surface reaction CCHNCC_ads → CCHNC_ads + C_ads over Ni(111) | r2SCAN+rVV10//rev-vdW-DF2 (remark: not checked against measurements) | energy change of the surface reaction, each species adsorbed on its own: 0.44 eV
monoclinic InGaZnO4 [P2/m], Ir-on-Ga substitution (Ir_Ga), with its cations ordered, net spin 1 μB at charge +1 and 2 μB at charge 0 | DD-r2SCAN | mass-weighted displacement ΔQ between charge states +1 and 0: 2.35 amu^½ Å | maximum ionic displacement between the +1 and 0 charge states: 0.22 Å
reaction CF2BrCF2Br(g) → CF2BrCF2(g) + Br(g), parent molecule: 1,2-dibromotetrafluoroethane | CCSD(T)//ωB97X-D3(BJ) (remark: not checked against measurements) | bond dissociation energy at 0 K: 2.86 eV
alpha-quartz SiO2 [P3221], Ir on Si's site, charge 0, spin 3/2, about C1 symmetry, nucleus: Si with 4 O at 1.61 to 1.62 Å, 3.19 Å from the atom with the most spin | HSE06 (remark: the isotropic part lacks core polarization) | weakest principal silicon-29 hyperfine coupling: -2.11 MHz | intermediate-magnitude principal value of the ²⁹Si hyperfine tensor: -2.54 MHz | silicon-29 hyperfine interaction along the principal axis of strongest coupling: -4.59 MHz